First-principles data

Br3 Cl3 Rb2 Te1 (R3m, rhombohedral); DFT-PBE; directionally averaged hole effective mass (harmonic mean): 1.657 mₑ
N2 O1 Si1 Ti1 (Cc, monoclinic); DFT (LDA) (remark: without LO-TO splitting); highest-frequency Γ mode without LO–TO splitting: 968 cm-1
rocksalt nickel monocarbide; MACE-MPA-0 (machine-learned potential); mean atomic volume: 8.4 Å³ per atom
As1 Ga2 In1 P2 (P3m1, trigonal); DFT-PBEsol; ΔH_f: -0.29 eV/atom
α-ScHO2; DFT-PBEsol; computed VBM–CBM gap: 4.58 eV
B2 Lu2 Mn3 P4 (Cmmm, orthorhombic); DFT-PBE; maximum local spin moment: 2.450 Bohr magnetons
ordered CuTe0.5Se0.5 (P3m1, trigonal); MACE-MPA-0 (machine-learned potential) (remark: without LO-TO splitting); highest-frequency Γ mode without LO–TO splitting: 214 cm-1
C2 Hf3 (P63/mmc, hexagonal); MACE-MPA-0 (machine-learned potential); mean atomic volume: 15.2 Å³ per atom
Cu2 Se2 Tl1 (I4/mmm, tetragonal), +3% uniaxial strain along [100], other dimensions held; DFT (r2SCAN); density of states within about 0.2 eV of the Fermi energy: 0.504 states/eV per atom; ΔE vs. the undeformed cell: 4.438 meV per atom; σ (uniaxial, tension positive): 2.217 GPa
ordered W0.25Mo0.75O3, ultrathin sheet, +2% uniaxial strain in its plane, at right angles to a shortest lattice vector; DFT (r2SCAN); ΔE vs. the undeformed cell: 3.991 meV per atom; 2D uniaxial stress σ (positive in tension): 4.016 N/m
ordered Ga0.5In1.5O3 (Pm, monoclinic); mBJ (remark: doubtful); directionally averaged hole effective mass (harmonic mean): 2.012 mₑ
C1 Ge11 (P3m1, trigonal), +1.6% biaxial strain in the (0001) plane; DFT (r2SCAN); ε_zz (z normal to the (0001) plane): -0.566 %
ordered Cd0.5Zn0.5O (P3m1, trigonal); DFT-PBE; ΔH_f: -1.18 eV/atom
ordered Zr0.5Ti0.5Cl3 (P-31m, trigonal); hybrid DFT (HSE06); magnetic moment per atom: 0.00 μB per atom
4H-silicon carbide; r²SCAN+rVV10; computed VBM–CBM gap: 2.58 eV [measured: band gap = 3.23 eV (4H, indirect)]
cubic perovskite strontium stannate, -2% uniaxial strain along [001]; GW (G0W0 from PBE); computed VBM–CBM gap: 2.62 eV [measured: SrSnO3 (Pnma): optical gap = 3.88 eV (298 K, direct allowed, undoped sample, UV-visible absorption)]